CrF6K2Sn in No. 12 by r2SCAN+U → minimum chromium–fluorine bond distance d_min 2.00 Å, minimum tin–fluorine bond distance d_min 2.32 Å, minimum potassium–fluorine bond distance d_min 2.64 Å
C11H13CuN5O4 in No. 2 by r2SCAN+rVV10 → minimum nitrogen–hydrogen bond distance d_min 1.02 Å, minimum carbon–hydrogen bond distance d_min 1.08 Å, minimum carbon–oxygen bond distance d_min 1.26 Å, minimum carbon–nitrogen bond distance d_min 1.32 Å, minimum copper–oxygen bond distance d_min 1.96 Å
MnMoV4 in No. 164 by r2SCAN → minimum vanadium–manganese bond distance d_min 2.56 Å, minimum vanadium–molybdenum bond distance d_min 2.57 Å
Ag6Au5Sn in No. 71 by r2SCAN → nearest-neighbour spacing d(Ag–Ag) 2.88 Å, minimum silver–gold bond distance d_min 2.89 Å, nearest-neighbour spacing d(Au–Au) 2.90 Å, minimum gold–tin bond distance d_min 2.91 Å
AgAu4BaMg2 in No. 166 by r2SCAN → minimum magnesium–gold bond distance d_min 2.74 Å, minimum silver–gold bond distance d_min 2.76 Å, minimum barium–gold bond distance d_min 3.40 Å
As2K2Na2Zn in No. 166 by r2SCAN+rVV10 → minimum zinc–arsenic bond distance d_min 2.27 Å, minimum sodium–arsenic bond distance d_min 3.15 Å, minimum potassium–arsenic bond distance d_min 3.27 Å
Al4LaPd2Si in No. 129 by r2SCAN → minimum palladium–silicon bond distance d_min 2.43 Å, minimum palladium–aluminum bond distance d_min 2.55 Å, minimum lanthanum–palladium bond distance d_min 3.23 Å
Ac2CrO8Te in No. 2 by r2SCAN → minimum chromium–oxygen bond distance d_min 1.85 Å, minimum tellurium–oxygen bond distance d_min 1.90 Å, minimum actinium–oxygen bond distance d_min 2.45 Å
MnNi3P4Y2 in No. 115 by r2SCAN → minimum nickel–phosphorus bond distance d_min 2.25 Å, minimum manganese–phosphorus bond distance d_min 2.37 Å, minimum yttrium–phosphorus bond distance d_min 2.97 Å
AlCoSc in No. 62 by r2SCAN → minimum cobalt–aluminum bond distance d_min 2.47 Å, minimum scandium–cobalt bond distance d_min 2.70 Å
CrPt7 in No. 225 by r2SCAN → minimum chromium–platinum bond distance d_min 2.78 Å, nearest-neighbour spacing d(Pt–Pt) 2.78 Å
CoPO4 in Pc by r2SCAN+U → minimum phosphorus–oxygen bond distance d_min 1.52 Å, minimum cobalt–oxygen bond distance d_min 1.83 Å
MgSc in No. 129 by r2SCAN → nearest-neighbour spacing d(Mg–Mg) 3.13 Å, nearest-neighbour spacing d(Sc–Sc) 3.22 Å
AgBaPd in No. 12 by r2SCAN → minimum palladium–silver bond distance d_min 2.76 Å, minimum barium–palladium bond distance d_min 3.06 Å
CsBaMn2I8 in P-3 by r2SCAN+U+rVV10 → minimum manganese–iodine bond distance d_min 2.66 Å, minimum barium–iodine bond distance d_min 3.42 Å, minimum cesium–iodine bond distance d_min 4.28 Å
Rb2Mn2C12O12·2H2O in P21/c by r2SCAN+rVV10 → minimum hydrogen–oxygen bond distance d_min 0.97 Å, minimum carbon–oxygen bond distance d_min 1.24 Å, nearest-neighbour spacing d(C–C) 1.40 Å, minimum manganese–oxygen bond distance d_min 2.07 Å, minimum rubidium–oxygen bond distance d_min 2.76 Å
Hf3MgPd12 in No. 123 by r2SCAN → minimum hafnium–palladium bond distance d_min 2.73 Å, nearest-neighbour spacing d(Pd–Pd) 2.80 Å, minimum magnesium–palladium bond distance d_min 2.81 Å
EuOs4B4 in P42/n by r2SCAN → nearest-neighbour spacing d(B–B) 1.78 Å, minimum osmium–boron bond distance d_min 2.13 Å, minimum europium–boron bond distance d_min 2.92 Å
PdSbSr in No. 187 by r2SCAN+rVV10 → minimum palladium–antimony bond distance d_min 2.62 Å, minimum strontium–palladium bond distance d_min 3.45 Å
BrCsF4 in No. 71 by r2SCAN → minimum bromine–fluorine bond distance d_min 1.91 Å, minimum cesium–fluorine bond distance d_min 3.00 Å
Nb2TaZr in No. 225 by r2SCAN → minimum tantalum–niobium bond distance d_min 2.91 Å, minimum zirconium–niobium bond distance d_min 2.91 Å
CrFe5Mn2 in No. 139 by r2SCAN → minimum chromium–iron bond distance d_min 2.52 Å, nearest-neighbour spacing d(Fe–Fe) 2.52 Å, minimum manganese–iron bond distance d_min 2.52 Å
HfRu3Zr2 in No. 164 by r2SCAN → minimum zirconium–ruthenium bond distance d_min 2.80 Å, minimum hafnium–ruthenium bond distance d_min 2.81 Å
Ag3SnSr2 in No. 26 by r2SCAN → minimum silver–tin bond distance d_min 2.79 Å, nearest-neighbour spacing d(Ag–Ag) 2.84 Å, minimum strontium–silver bond distance d_min 3.33 Å